Simulation summary

## rock salt Al0.75Sc0.25N with Hf on 4.17% of the cation sites and C on 4.17% of the anion sites, stress-free, one quasi-random Al34Sc12Hf2C2N46 cell
HSE06 on r2SCAN+rVV10 geometries results
remark: the same calculation in r2SCAN+rVV10 missed its lab check
energy relative to the wurtzite phase: 160.9 meV per formula unit

## Ca/Hf co-substituted Al0.75Sc0.25N in the layered hexagonal phase, kept flat, with cation-site fractions of 8.33% and 8.33%, respectively, stress-free, one quasi-random Al28Sc12Hf4Ca4N48 cell
r2SCAN+rVV10 results
remark: not checked against measurements
energy relative to the wurtzite phase: 78.0 meV per formula unit

## zinc blende GaN with Ca on 25% of the cation sites and Nb on 12.5% of the cation sites, stress-free, one quasi-random Ga30Ca12Nb6N48 cell
GGA-PBEsol results
remark: not checked against measurements
energy relative to the wurtzite phase: 37.4 meV per formula unit

## Sr-Ge codoped zincblende GaN with 25% and 25% of the cations replaced, respectively, stress-free, one quasi-random Ga24Sr12Ge12N48 cell
r2SCAN+rVV10 results
remark: not checked against measurements
energy relative to the wurtzite phase: 95.8 meV per formula unit

## Zn+Si co-substituted rocksalt Al0.67Sc0.33N (cation-site fractions: 4.17% Zn, 4.17% Si), stress-free, one quasi-random Al28Sc16Si2Zn2N48 cell
DFT-LDA results
remark: the same calculation in r2SCAN+rVV10 missed its lab check
energy relative to the wurtzite phase: 44.9 meV per formula unit

## rock salt ZnO with Al on 8.33% of the cation sites and compensating vacancies on 4.17% of the cation sites, stress-free, one quasi-random Zn42Al4O48 cell
HSE06 on r2SCAN+rVV10 geometries results
remark: the same calculation in r2SCAN+rVV10 missed its lab check
energy relative to the wurtzite phase: 201.0 meV per formula unit

## Li+Hf co-substituted rocksalt GaN (cation-site fractions: 8.33% Li, 16.7% Hf), stress-free, one quasi-random Ga36Hf8Li4N48 cell
DFT-LDA results
remark: the same calculation in r2SCAN+rVV10 missed its lab check
energy relative to the wurtzite phase: 438.4 meV per formula unit

## rock salt Al0.75Sc0.25N with As on 2.08% of the anion sites, stress-free, one quasi-random Al36Sc12N47As cell
r²SCAN results
remark: the same calculation in r2SCAN+rVV10 missed its lab check
energy relative to the wurtzite phase: 269.6 meV per formula unit

## layered hexagonal (held flat) AlN with Ga on 4.17% of the cation sites and Y on 4.17% of the cation sites, stress-free, one quasi-random Al44Ga2Y2N48 cell
DFT-LDA results
remark: not checked against measurements
energy relative to the wurtzite phase: 196.4 meV per formula unit

## rock salt ZnO with Ga on 4.17% of the cation sites and compensating vacancies on 2.08% of the cation sites, stress-free, one quasi-random Zn45Ga2O48 cell
DFT-LDA results
remark: the same calculation in r2SCAN+rVV10 missed its lab check
energy relative to the wurtzite phase: 183.9 meV per formula unit

## Li-Y codoped zincblende ZnO with 16.7% and 16.7% of the cations replaced, respectively, stress-free, one quasi-random Zn32Li8Y8O48 cell
GGA-PBEsol results
remark: not checked against measurements
energy relative to the wurtzite phase: 35.2 meV per formula unit

## Ga+Gd co-substituted rocksalt AlN (cation-site fractions: 12.5% Ga, 12.5% Gd), stress-free, one quasi-random Al36Ga6Gd6N48 cell
r²SCAN results
remark: the same calculation in r2SCAN+rVV10 missed its lab check
energy relative to the wurtzite phase: 485.7 meV per formula unit

## rock salt-type AlN:Y (25% of cations), stress-free, one quasi-random Al36Y12N48 cell
r²SCAN results
remark: the same calculation in r2SCAN+rVV10 missed its lab check
energy relative to the wurtzite phase: 279.9 meV per formula unit

## zinc blende Al0.75Sc0.25N with Mg on 4.17% of the cation sites and Zr on 4.17% of the cation sites, stress-free, one quasi-random Al32Sc12Zr2Mg2N48 cell
GGA-PBEsol results
remark: not checked against measurements
energy relative to the wurtzite phase: 109.5 meV per formula unit

## rock salt AlN with Ga on 16.7% of the cation sites and Lu on 16.7% of the cation sites, stress-free, one quasi-random Al32Ga8Lu8N48 cell
GGA-PBEsol results
remark: the same calculation in r2SCAN+rVV10 missed its lab check
energy relative to the wurtzite phase: 282.3 meV per formula unit

## Li+Ti co-substituted rocksalt AlN (cation-site fractions: 8.33% Li, 16.7% Ti), stress-free, one quasi-random Al36Ti8Li4N48 cell
HSE06 on r2SCAN+rVV10 geometries results
remark: the same calculation in r2SCAN+rVV10 missed its lab check
energy relative to the wurtzite phase: 115.4 meV per formula unit

## Li+Sc co-substituted rocksalt ZnO (cation-site fractions: 4.17% Li, 4.17% Sc), stress-free, one quasi-random Zn44Li2Sc2O48 cell
r2SCAN+rVV10 results
remark: this method missed its lab check
energy relative to the wurtzite phase: 103.0 meV per formula unit

## Ca/Sn co-substituted AlN in the layered hexagonal phase, kept flat, with cation-site fractions of 16.7% and 16.7%, respectively, stress-free, one quasi-random Al32Ca8Sn8N48 cell
DFT-LDA results
remark: not checked against measurements
energy relative to the wurtzite phase: 204.0 meV per formula unit

## Sr-Hf codoped zincblende AlN with 12.5% and 12.5% of the cations replaced, respectively, stress-free, one quasi-random Al36Sr6Hf6N48 cell
r²SCAN results
remark: not checked against measurements
energy relative to the wurtzite phase: 74.9 meV per formula unit

## Li/Ti co-substituted GaN in the layered hexagonal phase, kept flat, with cation-site fractions of 8.33% and 16.7%, respectively, stress-free, one quasi-random Ga36Ti8Li4N48 cell
r2SCAN+rVV10 results
remark: not checked against measurements
energy relative to the wurtzite phase: 284.6 meV per formula unit

## zinc blende GaN with Be on 25% of the cation sites and Sn on 25% of the cation sites, stress-free, one quasi-random Ga24Be12Sn12N48 cell
DFT-LDA results
remark: not checked against measurements
energy relative to the wurtzite phase: 11.8 meV per formula unit

## zinc blende GaN with As on 2.08% of the anion sites, stress-free, Ga48N47As cell
HSE06 on r2SCAN+rVV10 geometries results
remark: not checked against measurements
energy relative to the wurtzite phase: 15.7 meV per formula unit

## zinc blende AlN with Ga on 4.17% of the cation sites and La on 4.17% of the cation sites, stress-free, one quasi-random Al44Ga2La2N48 cell
r²SCAN results
remark: not checked against measurements
energy relative to the wurtzite phase: 44.7 meV per formula unit

## Ca-doped AlN in the planar-constrained layered hexagonal phase (12.5% cation substitution, compensating vacancies at 4.17% of N sites), stress-free, one quasi-random Al42Ca6N46 cell
r²SCAN results
remark: not checked against measurements
energy relative to the wurtzite phase: 191.1 meV per formula unit

## B3-type BeO with Zn at 16.7% cation-site occupancy, stress-free, one quasi-random Be40Zn8O48 cell
r2SCAN+rVV10 results
remark: not checked against measurements
energy relative to the wurtzite phase: 7.8 meV per formula unit

## Na+In co-substituted rocksalt ZnO (cation-site fractions: 8.33% Na, 8.33% In), stress-free, one quasi-random Zn40Na4In4O48 cell
DFT-LDA results
remark: the same calculation in r2SCAN+rVV10 missed its lab check
energy relative to the wurtzite phase: 100.1 meV per formula unit

## layered hexagonal (held flat) AlN with As on 4.17% of the anion sites, stress-free, Al48N46As2 cell
r²SCAN results
remark: not checked against measurements
energy relative to the wurtzite phase: 299.4 meV per formula unit

## Be-Ge codoped zincblende GaN with 8.33% and 8.33% of the cations replaced, respectively, stress-free, one quasi-random Ga40Be4Ge4N48 cell
HSE06 on r2SCAN+rVV10 geometries results
remark: not checked against measurements
energy relative to the wurtzite phase: -1.5 meV per formula unit

## Be/Si co-substituted AlN in the layered hexagonal phase, kept flat, with cation-site fractions of 4.17% and 4.17%, respectively, stress-free, one quasi-random Al44Be2Si2N48 cell
HSE06 on r2SCAN+rVV10 geometries results
remark: not checked against measurements
energy relative to the wurtzite phase: 237.7 meV per formula unit

## Ca+Ti co-substituted rocksalt Al0.67Sc0.33N (cation-site fractions: 2.08% Ca, 2.08% Ti), stress-free, one quasi-random Al30Sc16TiCaN48 cell
HSE06 on r2SCAN+rVV10 geometries results
remark: the same calculation in r2SCAN+rVV10 missed its lab check
energy relative to the wurtzite phase: 112.9 meV per formula unit